Calculations on a (001) slab of TiB [Pnma, No. 62] (9.1-Å-thick slab) with DFT (PBE) yield a work function φ of 3.66 eV.
Calculations on neutral C on the Si site (site 2 of 4) in TiSiC2 [P3m1, No. 156] (48-atom supercell, elemental reference states) with DFT (PBE) yield a defect formation enthalpy ΔHf of 4.15 eV.
Calculations on a sheet of WMoS3Se [Cm] (2 layers) with PBE+D3(BJ) (remark: doubtful) yield an ionization potential of 5.60 eV.
Calculations on a (11-20) slab of hcp Fe (7.3-Å-thick slab) with PW91 (remark: doubtful) yield a work function φ of 4.51 eV. Measurements on Fe (bcc, Im-3m) find a work function of 4.7 eV (photoelectric).
Calculations on the (100) surface of BaZn2P2 [I4/mmm] (7.9 Å film) with DFT (PBEsol) yield a calculated Eg (direct) of 0.186 eV.
Calculations on a neutral N vacancy defect (next to 2 Ge and 2 Si) in Ge2SiN4 [Imma, No. 74] (28-atom supercell, elemental reference states) with LAK (remark: doubtful: it includes the strain energy of another functional's geometry) yield a defect formation enthalpy ΔHf of 3.61 eV.
Calculations on the (010) surface of PdNiSi2 [Pmmn] (9.9 Å film) with r2SCAN meta-GGA yield a density of states N(E) averaged over approximately EF ± 0.2 eV of 0.315 states/eV per atom.
Calculations on As at the C position (next to 4 Sn) in Sn2Si3C4Ge [Cm, No. 8] (on 1 of 12 sublattice sites) with r2SCAN meta-GGA yield a density of states N(E) averaged over approximately EF ± 0.4 eV of 0.144 states/eV per atom.